Simulation summary

| crystal | space group | system | functional | remark | result |
|---|---|---|---|---|---|
| GaIn₃Se₃Te | P3m1 | +0.75% shear strain between [11-20] and [1-100] | PBE+D3(BJ) | - | strain-induced change in total energy 0.114 meV atom⁻¹; shear component of the stress tensor 0.162 GPa |
| Ta2W2Se5Te3 | P3m1 | - | DFT-PBEsol | doubtful: the average over energy may be far from the value at the Fermi level itself, and can even change the other way | DOS near EF (about ±0.4 eV) 0.430 states/eV per atom |
| MgZnO2 | P4/mmm | -0.75% biaxial strain in the (100) plane | DFT-PBE | - | average volume per atom 9.8 Å³/atom |
| CGe₂Si | P4̄m2 | +1% uniaxial strain along [100] | optB88-vdW | - | average volume per atom 17.2 Å³/atom |